InAs (indium arsenide) [F4̄3m], (110) biaxial tension, equal in-plane strains, zero out-of-plane normal stress by r²SCAN -> separation of the indium–arsenic neighbours most extended by the load when biaxially strained by 0% 2.646 Å, separation of the indium–arsenic neighbours most extended by the load when biaxially strained by 0.8% 2.659 Å, separation of the indium–arsenic neighbours most extended by the load when biaxially strained by 2% 2.681 Å, separation of the indium–arsenic neighbours most extended by the load when biaxially strained by 4% 2.722 Å, separation of the indium–arsenic neighbours most extended by the load when biaxially strained by 6% 2.766 Å, separation of the indium–arsenic neighbours most extended by the load when biaxially strained by 8% 2.814 Å